First-principles data

When YOBr [P4/nmm] is calculated with vdW-DF3-opt2, the magnetic moment is 0.00 μB/atom.
When Pb₂VTcO₆ [C2/m] is calculated with r2SCAN+U, the ΔH_f is -1.80 eV atom⁻¹.